stannite CuGaSe$_4$Zn$_2$(110), terminated by Zn$_2$Se$_2$ over CuGaSe$_2$, from the bulk band edges / r²SCAN / VBM depth below vacuum 5.36 eV